{"compound": "the gas-phase dissociative ionization e⁻ + ZrCl4(NHMe2) → ZrCl3(NHMe2) + Cl⁺ + 2 e⁻", "method": "r2SCAN-D4//ωB97X-D3(BJ)", "remark": "not checked against measurements", "thermodynamic threshold energy at 0 K [eV]": 17.78}